First-principles data

- AgAlTe2 in I-42d: HSE06 with spin-orbit coupling where it matters, averaged at 300 K, over all directions direction-averaged hole mass from HSE06 0.54 m₀
- TlNbOI4 in C2, carriers: holes: HSE06 with spin-orbit coupling where it matters, averaged at 300 K, over all directions direction-averaged hole mass from HSE06 0.51 m₀
- orthorhombic AgSbS in Pnma, no. 62: HSE06 with spin-orbit coupling where it matters, averaged at 300 K, over all directions direction-averaged hole mass from HSE06 0.42 m₀
- monoclinic Cu2MgSiSe2S2 in C2, no. 5: HSE06 with spin-orbit coupling where it matters, averaged at 300 K, over all directions direction-averaged hole mass from HSE06 1.07 m₀